Within DFT-r2SCAN, BaMgGaSn2 (I-4m2) is found to have a volume per atom of 29 Å³ per atom.

Y3Zr2TiN6 (C2/m) was studied in DFT-r2SCAN, where its volume per atom equals 13 Å³ per atom.

Ru3Al5 (Cmm2) was studied in PET-MAD-S 1.6 (machine-learned potential), where its volume per atom equals 14 Å³ per atom.

GaAlS2Se (Cm) was studied in DFT (LDA), where its volume per atom equals 22 Å³ per atom.